Calculated properties

bare InP(110), surface P atom (bonded to 3 In, and to C of the adsorbate; 0.3 Å below the adsorbate-free surface's top heavy atom) beside reacted InMe3 (split into C2H6In (on In and P) and CH3 (on P)), coverage 0.68 per nm²
functional: HSE06 ΔSCF on r2SCAN+rVV10 geometries
remark: its lab check passed, but had no case like this; other products may be lower
P 2p3/2 BE (vs. E_vac of the adsorbate-free surface, one-point calibration to experiment): 133.88 eV
P 2p3/2 chemical shift referenced to the substrate's own P 2p3/2 line: 0.54 eV

MoN in Pnma, Ca on Mo's site
functional: PBEsol on r2SCAN geometries
remark: not checked against measurements; the perfect host can distort, which makes this less sure
dissolution energy of Ca with elemental bulk Ca and Mo as reference states: -0.06 eV

outward diffusion of P at the stepped Ir(211) surface, 1.4 P atoms/nm², from its most stable site up to 2.15 Å deep to that on the surface
functional: rev-vdW-DF2 + harmonic transition-state theory
remark: not checked against measurements; a host atom moved far off its site; metastable, as a structure with a displaced host atom lies lower; the saddle leads to a state with a displaced host atom
common logarithm of the first-order rate constant (s⁻¹) at 200 °C: 11.8
common logarithm of the first-order rate constant (s⁻¹) at 300 °C: 12.0
common logarithm of the first-order rate constant (s⁻¹) at 400 °C: 12.2

silicon in Fd-3m, #227, Ag replacing Si at the 90° Lomer dislocation, Burgers vector 1/2⟨110⟩, line along ⟨110⟩, glide plane (001), core structure: 5/7 ring, one defect per 15.4 Å of line
functional: HSE06 on r2SCAN geometries
remark: not checked against measurements; the crystal between the cell's cores is strongly sheared
Fermi level above the bulk VBM at which the defect in the bulk changes between charge states -1 and -2: 1.13 eV

amorphous indium-zinc oxide (1:2 In:Zn), O atom (bonded to 3 In; 3.34 Å from the defect) at an O vacancy holding two H (charge 0; as two H on metals; the missing O was bonded to 2 In and 2 Zn; nearest metals In at 2.1 Å, Zn at 2.2 Å, Zn at 2.4 Å, In at 2.8 Å and Zn at 3.0 Å)
functional: HSE06 on r2SCAN geometries
remark: such values missed their lab check; a learned potential made the glass; includes a lasting rearrangement of the glass
NQCC C_Q for ¹⁷O: 5.43 MHz

extra Ag atom in porous organosilicate glass (SiCOH) with two methyl groups to three Si, charge state q = -1, lowest-energy site per supercell, averaged over supercells
functional: r2SCAN meta-GGA
remark: this method missed its lab check; the glass is a bond-switching model
d_min(Ag–X), X = any neighbouring atom: 1.82 Å

amorphous indium-zinc oxide (2:1 In:Zn), In atom (bonded to 6 O; 3.21 Å from the defect) at interstitial H (charge -1; as H on metal; nearest metals In at 1.9 Å, In at 2.0 Å, Zn at 2.9 Å, In at 3.1 Å and In at 3.1 Å)
functional: r2SCAN meta-GGA
remark: such values missed their lab check, which had only other elements; a learned potential made the glass; usually not the lowest form at this charge
¹¹⁵In quadrupole coupling C_Q (eQV_zz/h): -284 MHz
electric field gradient asymmetry parameter: 0.60

amorphous gallium-zinc oxide (2:1 Ga:Zn), Ga atom (neighbours O at 1.78, 1.80 and 1.80 Å; nearest metal Zn at 2.99 Å; 2.55 Å from the defect) at an O vacancy (charge +2; the missing O was bonded to 3 Ga and 1 Zn; nearest metals Ga at 2.4 Å, Ga at 2.4 Å, Ga at 2.5 Å, Zn at 2.7 Å and Zn at 3.0 Å)
functional: r2SCAN meta-GGA
remark: not checked against measurements; a learned potential made the glass; includes a lasting rearrangement of the glass; without the cell's charged background, about 0.2 eV higher per unit of positive charge; with the core hole its sign may differ
Ga 1s binding energy shift in the initial-state approximation, relative to the Ga mean in the pristine film: 1.21 eV
initial-state contribution to the Ga 1s binding energy shift, referenced to the same atom with no defect present: 1.16 eV

Eu-substituted polar orthorhombic HfO2 with Eu on 12.5% of cation sites and 3.12% of the O sites vacant to compensate it, zero stress, single Hf28Eu4O62 SQS, homogeneous polarization switching via Pbcm, O ions crossing the cation planes
functional: r2SCAN+rVV10
remark: this method missed its lab check; real films switch at far lower fields
ideal coercive field from the steepest point of the switching energy profile, forward: 21.6 MV/cm
E_c,int from the path's maximum slope, backward direction: 30.6 MV/cm

gas-phase protonolysis CpNi(NO) + HCl → NiCl(NO) + CpH
functional: ωB97M-V//ωB97X-D3(BJ)
remark: this method missed its lab check on transition metals' reaction enthalpies; spin-contaminated
enthalpy change of the reaction at 298 K: 35.8 kJ mol⁻¹
Gibbs free energy of reaction at 100 °C and 1 bar: 22.5 kJ mol⁻¹
Gibbs free energy of reaction at 200 °C and 1 bar: 19.1 kJ mol⁻¹
Gibbs free energy of reaction at 300 °C and 1 bar: 15.8 kJ mol⁻¹
Gibbs free energy of reaction at 400 °C and 1 bar: 12.7 kJ mol⁻¹

rutile germanium oxide, Fe_Ge, total magnetic moment 4 μB for q = 0 and 5 μB for q = -1, metastable configuration at q = 0
functional: r2SCAN meta-GGA
remark: a lower electronic state was found; such energies were too low in their lab check
E_em for electron capture at q = 0 (vertical, if radiative): 0.65 eV
Franck-Condon photoionization energy for hole release from charge 0: 1.85 eV

diffusion of the pair of substitutional Sn and a vacancy on Al sites along the (211) twin boundary in θ-CuAl2
functional: r2SCAN meta-GGA
remark: not checked against measurements
energy of the defect at the boundary minus that of the same defect in bulk CuAl2: -0.77 eV